First-principles data

With r2SCAN+SOC, we obtain for Nb3Co8Al (P3m1) an aluminum orbital moment m_orb for S ∥ c of -0.002 μB and a m_orb(Al) for M ∥ a of -0.004 μB.
Experimentally, CuGaSSe (I-42d) has an optical gap of 1.92 eV (absorption). With GW (G0W0 from r2SCAN), we obtain for CuGaSSe (I2_12_12_1) a calculated lowest direct bandgap of 1.75 eV, a calculated band gap in the presence of spin-orbit coupling of 1.74 eV and a calculated spin-orbit-corrected direct band-gap energy of 1.74 eV.
With r2SCAN+U shifted to the HSE06 gap, we obtain for MgMoO12P3Ti (R3c) an α at 589 nm (direct transitions only) of 8.5 per μm.
Calculations on AsSY (I4/mmm) with r²SCAN yield a T_vis of a 10 nm film of 59 %.
With r2SCAN+SOC, we obtain for FeIrMn2 (I4/mmm) a m_orb(Ir) for M ∥ a of 0.036 μB and a manganese orbital moment m_orb for S ∥ c of 0.023 μB.
With r2SCAN+rVV10, we obtain for monolayer arsenene on WSi2(110) an E_vac(with sheet) − E_vac(without sheet) of 0.011 eV.
Calculations on holes in GeAs4Te7 (P-3m1) with r2SCAN+SOC (remark: The undoped crystal's own electrons and holes change the coefficient by 10 μV/K or more up to 10¹⁸ per cm³ at 300 K, up to 10¹⁹ at 600 K and up to 10²⁰ at 900 K, and the second set's often at heavier doping and lower temperature too. Those values, of which some even have their sign reversed, hang on the gap, and on giving electrons and holes the same relaxation time. r2SCAN usually makes a gap too narrow) yield a thermopower at 300 K for a doping level of 1e+20 cm⁻³ of 115 μV/K and a thermopower at 300 K for a doping level of 1e+21 cm⁻³ of -4 μV/K.
Calculations on BSe3Sn (P1) with r2SCAN+rVV10 shifted to the HSE06 gap yield an α at 589 nm (direct transitions only) of 24 per μm.
Calculations on ClNPu (R-3m) with r2SCAN+rVV10 yield a modulus of the chlorine nuclear quadrupole coupling e²Qq/h of 4.95 MHz and a maximum chlorine nuclear quadrupole resonance (NQR) frequency of 2.50 MHz.
With HSE06+SOC, we obtain for electrons in ordered Sn0.8Ge0.2Te0.8Se0.2 (R3m) a thermopower at 300 K for a doping level of 1e+21 cm⁻³ of -38 μV/K.
Calculations on the 197Au Mössbauer spectrum of Au2Ge3La2 (Cmcm) with r²SCAN yield a quadrupole splitting (QS) at the Au site of -1.08 mm/s, a principal EFG component Vzz at the Au site of -9.11 ×10²¹ V/m² and a (Vxx − Vyy)/Vzz at the Au site of 0.88.
With r2SCAN+SOC, we obtain for Al6Co5Ni (Cmmm) a MCA constant of 0.013 MJ/m³ and a magnetocrystalline anisotropy (MCA) of 0.0022 meV per magnetic atom.